DFT (PBEsol) gives a (111) slab of Mn3Sb (approximately 9 Å thick, with Rh on the outermost Mn sites) a work function of 4.52 eV.
MS-B86bl gives RbLi2AsCl6 (R-3) a hole mass (harmonic mean over directions) of 4.820 m_e.
DFT (PBEsol) predicts that Sr2Cu2BiSb (C2/m) has a bulk modulus of 50 GPa.
DFT (r2SCAN) gives Sc2ZrN3 (P-3m1) a volume of 11.6 Å³ per atom.
hybrid DFT (HSE06) predicts that the (001) surface plane of RbHgBr3 (C2/m) (slab thickness = 10.2 Å) has an ionization energy of 7.17 eV.
hybrid DFT (HSE06) gives the (311) surface plane of L12 Ni3Fe (Pm-3m) (slab thickness = 5.3 Å) a computed band gap of 0.00 eV.
hybrid DFT (HSE06) predicts that the (110) surface of CsCl-type LaTl (Pm-3m) (11.1 Å film) (remark: doubtful: it includes the strain energy of another functional's geometry) has a surface energy of 0.77 J/m².
DFT-LDA predicts that Pd3Au3InSb (Pm) has a density of states within about 0.4 eV of the Fermi level of 0.423 states/eV per atom.
PET-MAD-S 1.6 (machine-learned potential) predicts that KBaBi (P63/mmc) (remark: without LO-TO splitting) has a highest zone-center phonon of 131 cm⁻¹.
DFT (PBEsol) gives the (11-20) surface of Cd3ZnS2Te2 (P3m1) (10.7 Å film) an ionization energy of 5.43 eV.
r2SCAN+D3(BJ) predicts that an As_P^0 center (site 1 of 2) in In4Ga3P2As5 (R3m) (42-atom supercell, referenced to the pure elements) (remark: doubtful: it includes the strain energy of another functional's geometry) has a formation energy of -0.14 eV.
r2SCAN+SOC predicts that Ir2ZnAl (P4/mmm) has a density of states within about 0.4 eV of the Fermi level of 0.298 states/eV per atom.
SevenNet-0 (machine-learned potential) predicts that a Si_Ge center in Ba2Mg6Ge3 (P31m) (1 of 9 replaced) has a substitution energy of 0.50 eV.
hybrid DFT (HSE06) gives the (010) surface plane of InBiS2 (C2/m) (slab thickness = 7.4 Å) an ionization energy of 4.78 eV.
DFT (PBEsol) gives Ta2Pd9Ga (P4/mmm) a density of states within about 0.4 eV of the Fermi level of 0.695 states/eV per atom.
DFT (r2SCAN) gives Ca3Zn8In3 (C2/m) a lattice constant a of 13.94 Å, a lattice constant b of 9.803 Å and a lattice constant c of 4.374 Å.
r2SCAN+SOC gives a Bi_Se center in stannite Cu2ZnSnSe4 (1 of 16 replaced) (remark: doubtful: it includes the strain energy of another functional's geometry) a substitution energy of 1.77 eV.
Experiment gives undoped Al2O3 (θ, C2/m) a band gap of 7.4 eV. TASK predicts that a Pb_Al center (4-fold site) in theta-Al2O3 (1 of 16 replaced) has a computed widest gap near the Fermi level of 4.018 eV and a computed gap between filled and empty levels of 0.645 eV.
DFT (PBEsol) gives an Au_Pd center (next to 6 Ni and 6 Pd) in Co7Pd2Ni5 (P3m1) (x_Au = 25%) a density of states within about 0.4 eV of the Fermi level of 1.210 states/eV per atom, a spin polarisation near the Fermi level of -60.59 %, a net spin moment of the cell of 30.12 μB and a largest spin moment on one atom of 1.792 μB.
DFT (r2SCAN) predicts that a V_Re^0 center in LiReO3 (R3c) (40-atom supercell, referenced to the pure elements) (remark: doubtful) has a formation energy of 0.75 eV.
hybrid DFT (HSE06) gives NaP2SbS6 (P21) a lattice constant a of 6.576 Å, a lattice constant b of 7.814 Å and a lattice constant c of 9.482 Å.
DFT-LDA gives Ba2MgSeO6 (Fm-3m) a computed band gap of 1.04 eV.
DFT (r2SCAN) predicts that the (11-20) surface of Ru3Pt2Ni (P3m1) (5.4 Å film) has a work function of 4.80 eV.
DFT (PBEsol) predicts that the (010) surface of Sr2ZnNAs (P21/m) (8.0 Å film) has an electron affinity of 2.73 eV.